Within PBEsol, PdAu2Al6(001) (Immm) (6.3 Å thin film) is found to have a surface energy of 1.3 J/m2.
ordered Sr0.5Ca0.5O2(010) (C2/m) (9.5 Å thin film) was studied in r2SCAN+D4, where its surface energy equals 0.8 J/m2.
Within MACE-MPA-0 (machine-learned potential), La2Pd4P3(100) (I-4m2) (8.3 Å thin film) is found to have a surface energy of 1.2 J/m2.
Within r2SCAN+rVV10, Ni4AgAl5(110) (P4/mmm) (6.1 Å thin film) is found to have a surface energy of 1.8 J/m2.
Within SCAN+rVV10, LuH2O2Cl(010) (P2_1/m) (3.5 Å thin film) (remark: doubtful: it includes the strain energy of another functional's geometry) is found to have a surface energy of 0.5 J/m2.
Within MACE-MPA-0 (machine-learned potential), YPt2Cu(100) (I4/mmm) (4.1 Å thin film) is found to have a surface energy of 1.3 J/m2.
La4Sc(110) (I4/mmm) (10.2 Å thin film) was studied in r2SCAN, where its surface energy equals 0.8 J/m2.
HfAuIn(001) (Cmcm) (6.8 Å thin film) was studied in PBEsol, where its surface energy equals 1.4 J/m2.
The (11-20) surface of Hf2CBi (P63/mmc) (3.4 Å film) was studied in PBEsol, where its surface energy equals 1.5 J/m2.
Within HSE06, AgCu(100) (P4/nmm) (7.1 Å thin film) (remark: doubtful: it includes the strain energy of another functional's geometry) is found to have a surface energy of 1.1 J/m2.
The (0001) surface of La2Pd6P (R-3m) (17.0 Å film) was studied in r2SCAN+SOC, where its surface energy equals 1.0 J/m2.
Within LDA, CaPdAgSi2(100) (I-4m2) (8.4 Å thin film) (remark: doubtful: it includes the strain energy of another functional's geometry) is found to have a surface energy of 1.4 J/m2.
Within PET-OMAD-S (machine-learned potential), Hf3Zr3GaSb2(10-10) (P-62m) (13.0 Å thin film) is found to have a surface energy of 1.6 J/m2.
The (110) surface of MgZrPd2 (Fm-3m) (9.2 Å film) was studied in HSE06 (remark: doubtful: it includes the strain energy of another functional's geometry), where its surface energy equals 1.4 J/m2.
Within PET-OMat-S (machine-learned potential), ordered Mg0.4Cd0.2Zn0.4Se(100) (I-4m2) (8.2 Å thin film) is found to have a surface energy of 0.3 J/m2.
Within PET-OMat-S (machine-learned potential), the (100) surface of β-PbO2 (P42/mnm) (7.5 Å film) is found to have a surface energy of 0.7 J/m2.
Within BEEF-vdW, U2Rh2In(100) (P4/mbm) (3.8 Å thin film) (remark: doubtful: it includes the strain energy of another functional's geometry) is found to have a surface energy of 1.5 J/m2.
Within r2SCAN, ordered Cs1.5Rb0.5KSb(11-20) (P3m1) (6.1 Å thin film) is found to have a surface energy of 0.2 J/m2.
MgHfPtPd(110) (F-43m) (9.1 Å thin film) was studied in r2SCAN, where its surface energy equals 1.5 J/m2.
Within r2SCAN+rVV10, Ti5CN4(001) (I4/mmm) (10.6 Å thin film) is found to have a surface energy of 1.9 J/m2.
Within HSE06, Cs2NbSeCl5(100) (I4mm) (14.6 Å thin film) is found to have a surface energy of 0.1 J/m2.
Within HSE06, SrMgPtGa2(100) (Imm2) (4.4 Å thin film) (remark: doubtful: it includes the strain energy of another functional's geometry) is found to have a surface energy of 0.8 J/m2.
tellurium trioxide(10-10) (R-3c) (5.7 Å thin film) was studied in HSE06, where its surface energy equals 1.3 J/m2.
Within r2SCAN, NaPbIrH6(110) (F-43m) (10.4 Å thin film) is found to have a surface energy of 0.3 J/m2.